formula; symmetry; system; method; remark; result
La2CrGa6; Fm-3m; neutral La vacancy, 36-atom supercell; PBEsol; "not the ground state; doubtful"; "net spin moment of the cell 3.363 μB; largest spin moment on one atom 1.138 μB"
Ga2Te4S; C2/m; -; r2SCAN+D3(BJ); -; "hole mass (harmonic mean over directions) 0.276 m_e; shear modulus (Hill average) 15.04 GPa; Young's modulus (Hill average) 36.79 GPa; Poisson's ratio (Hill average) 0.223"
Sr2FeAlO6; P4/mmm; neutral Sr vacancy, 40 atoms per supercell, pure elements as reference; PBEsol; -; defect formation energy 8.94 eV
Ti5Co3Al2; P4/mmm; (110) facet, 8.1 Å slab; BEEF-vdW; -; net moment 0.07 μB/atom
SnTe2; P42/nmc; -; LDA; doubtful: it relaxed to a cell whose proportions differ from the given one's by over 8%; bulk modulus 34 GPa
ScNiAl; P-62m; -; OFR2; doubtful; density of states within about 0.2 eV of the Fermi level 0.734 states/eV per atom
ordered Mg0.4Cd0.6Te; I-4m2; -; r2SCAN; -; "lattice constant a 4.621 Å; lattice constant c 32.43 Å; density 4.910 g/cm³; mean distance to the nearest neighbour 2.813 Å; shortest distance between two atoms 2.796 Å"
Na2LiScCl6; R3; neutral Cl vacancy (site 1 of 2), 40 atoms per supercell, pure elements as reference; PBEsol; -; defect formation energy 4.18 eV
HfZrVN3; Imm2; (010) surface, 6.7 Å film; r2SCAN; -; net moment 0.35 μB/atom
K2Pd3Te4; Fmmm; (110) facet, 11.4 Å slab; r2SCAN; doubtful; work function 4.29 eV
ordered Sn0.25Ge0.25Si0.5O2; P-4; -; r2SCAN; -; "lattice constant a 5.057 Å; lattice constant c 7.714 Å"
CuInSiTe4; I-4; Se at the Te position, substitution level 1/20; HSE06; -; substitution energy -0.39 eV
Ru2CoAl3; P4/mmm; (101) facet, 5.6 Å slab; r2SCAN; doubtful: it includes the strain energy of another functional's geometry; surface energy 2.81 J/m2
TaCo; P63/mmc; (10-10) surface, 12.9 Å film; mBEEF; -; density of states within about 0.2 eV of the Fermi level 1.210 states/eV per atom
URe3O12; Im-3m; -; GAM; -; volume 14.5 Å³/atom
RuCo2Al3; P4/mmm; neutral Ru vacancy, 24 atoms per supercell, pure elements as reference; vdW-DF-cx; doubtful: it includes the strain energy of another functional's geometry; defect formation energy 1.31 eV